r²SCAN run on omega-phase titanium, temperature: 300 K finished: median speed of heat-carrying phonons along the highest-κ direction = 3.1 km s⁻¹, median lifetime of the phonons responsible for heat conduction along the easiest heat-flow direction = 9.6 ps
r²SCAN+rVV10 run on AsP5 (Cm), at 600 K finished: median speed of heat-carrying phonons along the highest-κ direction = 2.7 km s⁻¹, median lifetime of the phonons responsible for heat conduction along the easiest heat-flow direction = 9.4 ps
r²SCAN run on As2O5 (P212121), at 600 K finished: median vg (heat carriers, lowest-κ direction) = 1.8 km s⁻¹, median lifetime of the phonons responsible for heat conduction along the hardest heat-flow direction = 1.8 ps
r²SCAN+rVV10 run on AuAlSe₂ (Ibam, No. 72), temperature: 300 K finished: median speed of heat-carrying phonons along the highest-κ direction = 1.7 km s⁻¹, median lifetime of the phonons responsible for heat conduction along the easiest heat-flow direction = 7.7 ps
r²SCAN run on rynersonite (calcium metatantalate), temperature: 300 K finished: median vg (heat carriers, lowest-κ direction) = 1.9 km s⁻¹, median lifetime of the phonons responsible for heat conduction along the hardest heat-flow direction = 13 ps
r²SCAN run on copper(II) orthovanadate (P2₁/c, No. 14), temperature: 600 K finished: median speed of heat-carrying phonons along the highest-κ direction = 2.9 km s⁻¹, median lifetime of the phonons responsible for heat conduction along the easiest heat-flow direction = 5.7 ps
r²SCAN run on SrSnS₃ (Cmcm, No. 63), temperature: 300 K finished: median speed of heat-carrying phonons along the highest-κ direction = 2.1 km s⁻¹, median lifetime of the phonons responsible for heat conduction along the easiest heat-flow direction = 7.4 ps
r²SCAN+rVV10 run on InSe₃ (P1, No. 1), temperature: 300 K finished: median vg (heat carriers, lowest-κ direction) = 0.89 km s⁻¹, median lifetime of the phonons responsible for heat conduction along the hardest heat-flow direction = 9.0 ps
r²SCAN+U+rVV10 run on W₆PCl₁₇ (C2, No. 5), temperature: 300 K finished: median vg (heat carriers, lowest-κ direction) = 0.90 km s⁻¹, median lifetime of the phonons responsible for heat conduction along the hardest heat-flow direction = 21 ps
r²SCAN+rVV10 run on CdI2-type hafnium(IV) sulfide, temperature: 300 K finished: median speed of heat-carrying phonons along the highest-κ direction = 2.5 km s⁻¹, median lifetime of the phonons responsible for heat conduction along the easiest heat-flow direction = 24 ps
r²SCAN+rVV10 run on RhOF (Pmmn, No. 59), temperature: 600 K finished: median speed of heat-carrying phonons along the highest-κ direction = 3.6 km s⁻¹, median lifetime of the phonons responsible for heat conduction along the easiest heat-flow direction = 8.2 ps
r²SCAN+rVV10 run on ordered W₀.₅Mo₀.₅Se₀.₅S₁.₅ (P3m1, No. 156), temperature: 300 K finished: median speed of heat-carrying phonons along the highest-κ direction = 2.6 km s⁻¹, median lifetime of the phonons responsible for heat conduction along the easiest heat-flow direction = 55 ps
r²SCAN+rVV10 run on BaAu2SnS4 (I222), at 300 K finished: median speed of heat-carrying phonons along the highest-κ direction = 1.0 km s⁻¹, median lifetime of the phonons responsible for heat conduction along the easiest heat-flow direction = 11 ps
r²SCAN+rVV10 run on BaGd2Se4 (Pnma), at 300 K finished: median speed of heat-carrying phonons along the highest-κ direction = 1.3 km s⁻¹, median lifetime of the phonons responsible for heat conduction along the easiest heat-flow direction = 9.9 ps
r²SCAN+rVV10 run on ScSbSe3 (P21/m), at 300 K finished: median speed of heat-carrying phonons along the highest-κ direction = 1.6 km s⁻¹, median lifetime of the phonons responsible for heat conduction along the easiest heat-flow direction = 16 ps
r²SCAN run on Ta₂S (Pbcm, No. 57), temperature: 600 K finished: median vg (heat carriers, lowest-κ direction) = 1.3 km s⁻¹, median lifetime of the phonons responsible for heat conduction along the hardest heat-flow direction = 13 ps
r²SCAN+rVV10 run on ordered W₀.₅Mo₀.₅TeSe (P-6m2, No. 187), temperature: 600 K finished: median speed of heat-carrying phonons along the highest-κ direction = 2.1 km s⁻¹, median lifetime of the phonons responsible for heat conduction along the easiest heat-flow direction = 18 ps
r²SCAN+rVV10 run on SrGa₂Se₂S₂ (Cccm, No. 66), temperature: 300 K finished: median vg (heat carriers, lowest-κ direction) = 1.6 km s⁻¹, median lifetime of the phonons responsible for heat conduction along the hardest heat-flow direction = 18 ps
r²SCAN run on BaGe(AsO4)2 (C2/m), at 300 K finished: median vg (heat carriers, lowest-κ direction) = 1.7 km s⁻¹, median lifetime of the phonons responsible for heat conduction along the hardest heat-flow direction = 4.9 ps
r²SCAN run on Sr2NbWN5 (Cmc21), at 300 K finished: median speed of heat-carrying phonons along the highest-κ direction = 2.1 km s⁻¹, median lifetime of the phonons responsible for heat conduction along the easiest heat-flow direction = 5.8 ps
r²SCAN+rVV10 run on SrAl₂Se₄ (Cccm, No. 66), temperature: 300 K finished: median speed of heat-carrying phonons along the highest-κ direction = 1.6 km s⁻¹, median lifetime of the phonons responsible for heat conduction along the easiest heat-flow direction = 9.1 ps
r²SCAN+U+rVV10 run on Mg₃CoCl₈ (R-3m, No. 166), temperature: 600 K finished: median speed of heat-carrying phonons along the highest-κ direction = 2.5 km s⁻¹, median lifetime of the phonons responsible for heat conduction along the easiest heat-flow direction = 2.8 ps
r²SCAN+rVV10 run on K2GeAs2 (Ibam), at 300 K finished: median vg (heat carriers, lowest-κ direction) = 1.3 km s⁻¹, median lifetime of the phonons responsible for heat conduction along the hardest heat-flow direction = 7.9 ps
r²SCAN+U run on nickel(II) metaphosphate (C2/c, No. 15), temperature: 600 K finished: median vg (heat carriers, lowest-κ direction) = 2.3 km s⁻¹, median lifetime of the phonons responsible for heat conduction along the hardest heat-flow direction = 5.4 ps
r²SCAN run on MgMnMo₂N₄ (P2/c, No. 13), temperature: 300 K finished: median vg (heat carriers, lowest-κ direction) = 3.8 km s⁻¹, median lifetime of the phonons responsible for heat conduction along the hardest heat-flow direction = 8.8 ps
r²SCAN run on CaTaSbO₆ (P-31c, No. 163), temperature: 600 K finished: median speed of heat-carrying phonons along the highest-κ direction = 2.5 km s⁻¹, median lifetime of the phonons responsible for heat conduction along the easiest heat-flow direction = 5.2 ps
r²SCAN+rVV10 run on ordered GaSe₀.₅S₀.₅ (P-3m1, No. 164), temperature: 600 K finished: median vg (heat carriers, lowest-κ direction) = 1.4 km s⁻¹, median lifetime of the phonons responsible for heat conduction along the hardest heat-flow direction = 40 ps
r²SCAN run on RbUO₃Cl (P2₁/m, No. 11), temperature: 300 K finished: median vg (heat carriers, lowest-κ direction) = 0.98 km s⁻¹, median lifetime of the phonons responsible for heat conduction along the hardest heat-flow direction = 6.2 ps
r²SCAN run on KNaSi2O5 (P21/c), at 300 K finished: median vg (heat carriers, lowest-κ direction) = 2.0 km s⁻¹, median lifetime of the phonons responsible for heat conduction along the hardest heat-flow direction = 5.1 ps
r²SCAN run on mercuric molybdate (C2/c, No. 15), temperature: 600 K finished: median speed of heat-carrying phonons along the highest-κ direction = 1.7 km s⁻¹, median lifetime of the phonons responsible for heat conduction along the easiest heat-flow direction = 4.3 ps
r²SCAN run on TlCr3S5 (C2/m), at 600 K finished: median speed of heat-carrying phonons along the highest-κ direction = 2.0 km s⁻¹, median lifetime of the phonons responsible for heat conduction along the easiest heat-flow direction = 1.8 ps
r²SCAN run on copper(II) orthoarsenate (P-1, No. 2), temperature: 300 K finished: median vg (heat carriers, lowest-κ direction) = 1.2 km s⁻¹, median lifetime of the phonons responsible for heat conduction along the hardest heat-flow direction = 9.4 ps